Computed values

r2SCAN+rVV10 predicts that C4H14ClErO9 (space group C2/c) has an effective mass of holes at 9° to the a-axis of 1.8 mₑ, an effective hole mass parallel to b of 2.8 mₑ and an effective hole mass along a direction tilted 9° from the normal to the a–b plane of 6.5 mₑ.